Al<sub>3</sub>Si (#221) by HSE12 (remark: doubtful) → density of states within about 0.2 eV of the Fermi level 0.302 states/eV per atom, mean Fermi velocity 13.68 10⁵ m/s
AgCl<sub>6</sub>Ta (#148), +0.75% isotropic strain within the (0001) plane by BEEF-vdW → lowest optical phonon at the zone centre (negative if imaginary) 27.24 cm⁻¹